DFT results

RhPdBi₄ (P2/m) | HSE06 | calculated E_gap 0.00 eV
Zr₂ScAg (Pmm2) | r2SCAN (remark: doubtful) | electron-phonon coupling strength λ 1.814 | electron mean free path at 300 K 1.745 nm
Zn₂Mg₂BeTe₅ (R3m), -2.4% [11̄00] uniaxial strain | HSE06 | calculated direct band gap 2.583 eV
Al₂In₄As₃Sb₃ (P3m1) | r2SCAN (remark: without LO-TO splitting) | maximum zone-center phonon frequency (no LO-TO splitting) 356 cm-1
L12-ordered CoNi₃ | AM05+SOC | DOS near EF (about ±0.2 eV) 1.543 states/eV per atom | largest atomic spin magnetic moment 1.694 μ_B | largest single-atom μ_orb (magnitude) 0.100 μ_B [lab value: CoNi3 (Fm-3m): ordered moment = 1.9 μB (for Co, neutron diffraction)]
CoRhFeSi (F4̄3m), +1% [001] uniaxial strain | rev-vdW-DF2 | magnetization M 1.17 μB/atom
Al₃P₂As (Imm2), (100) biaxial strain, ε∥ = +1.5%, ε⊥ = 0 | r2SCAN | calculated direct band gap 1.901 eV
ZnAg₂Sc₃ (P4/mmm), keeping the Sc₃Ni₂Zn lattice | MACE-MPA-0 (machine-learned potential) (remark: without LO-TO splitting) | maximum zone-center phonon frequency (no LO-TO splitting) 242 cm-1
Pb₂Cd₂AsP₂Sb (C2) | PBEsol (remark: without LO-TO splitting) | maximum zone-center phonon frequency (no LO-TO splitting) 280 cm-1
HfTiB4 (P6/mmm) | r2SCAN | DOS near EF (about ±0.2 eV) 0.133 states/eV per atom | ħω_p (directional average) 4.190 eV | Drude plasma frequency for light polarized in the basal plane 4.395 eV | Drude ħω_p (c-axis component) 3.746 eV | ρ0λ averaged over transport directions 21.79 10⁻¹⁶ Ω m² | ρλ figure of merit for basal-plane transport 19.27 10⁻¹⁶ Ω m²
Y4Au3Li (P4/mmm), +2.4% biaxial strain in the (001) plane | PBEsol | lowest zone-center optical phonon frequency (negative if imaginary) 33.28 cm-1
Ca2MgB2O6 (C2/m) | PET-OMat-S (machine-learned potential) | lowest zone-center optical phonon frequency (negative if imaginary) 84.93 cm-1
HfTiSi2S8 (I-4m2) | PBEsol+DMFT | largest screened d-shell local moment in the paramagnetic phase 0.028 μ_B | maximum equal-time d-shell moment 1.473 μ_B
Ga₃InSb₃As (Pm) | PBE0 | calculated E_gap 1.20 eV
Ag2ZnSnTe4 (I-4), +2.25% biaxial strain in the (001) plane | LDA | atomic volume 31.0 Å^3/atom
AlYSc₂O₆ (R3̄) | r2SCAN (remark: without LO-TO splitting) | maximum zone-center phonon frequency (no LO-TO splitting) 662 cm-1